compound, symmetry, theory, remark, K/μ, compressional wave velocity [km/s], transverse sound velocity [km/s], Debye velocity [km/s], Debye temperature (ΘD) [K], lower limit of lattice thermal conductivity [W m-1 K-1]
CsBiSiS4, P21/c, r²SCAN+rVV10, -, 1.77, 2.96, 1.68, 1.87, 183, 0.38
PdCe2S4, Fdd2, DFT-r2SCAN, -, 1.99, 4.58, 2.51, 2.80, 298, 0.68
Ac2O2Se, P-3m1, DFT-r2SCAN, -, 1.93, 4.30, 2.38, 2.65, 277, 0.62
CuLa3O6, Cmc21, DFT-r2SCAN, -, 3.00, 5.26, 2.53, 2.84, 337, 0.91
MnMgGe2O6, C2/c, r²SCAN+U, -, 1.98, 6.60, 3.62, 4.04, 534, 1.5
Ca5Pt2In, I4/mcm, DFT-r2SCAN, "metallic, and in good metals electrons carry most of the heat", 1.95, 3.66, 2.02, 2.25, 221, 0.47
MnCa4N4, Pnma, DFT-r2SCAN, -, 1.74, 6.37, 3.64, 4.04, 475, 1.2
ZnRuCoGe, F-43m, DFT-r2SCAN, "metallic, and in good metals electrons carry most of the heat", 2.18, 5.51, 2.94, 3.28, 420, 1.2
Mg7Sb, Fm-3m, DFT-r2SCAN, "metallic, and in good metals electrons carry most of the heat", 1.89, 5.26, 2.93, 3.26, 343, 0.77
La2Pt4InAl3, P-4m2, DFT-r2SCAN, "metallic, and in good metals electrons carry most of the heat", 7.85, 3.71, 1.22, 1.39, 152, 0.46
Ca5Al2Ge2N8, Pbcn, DFT-r2SCAN, -, 1.68, 7.86, 4.53, 5.03, 630, 1.7
Sn2In5Mg4, P2/m, DFT-r2SCAN, "metallic, and in good metals electrons carry most of the heat", 3.18, 3.35, 1.58, 1.78, 183, 0.43